Calculated properties

PET-MAD-S 1.6 (machine-learned potential) predicts that AlVGe2 [R3m] (at 5 GPa) has a volume of 18 Å³ per atom.
GGA-PBE predicts that CuSc2PbO6 [P-6m2] has a volume of 13 Å³ per atom.
MACE-MPA-0 (machine-learned potential) predicts that RuCo3GeSi3 [R3] (at 7.5 GPa) has a volume of 11 Å³ per atom.
GGA-PBEsol predicts that AgSb2 [P21/c] has a volume of 29 Å³ per atom.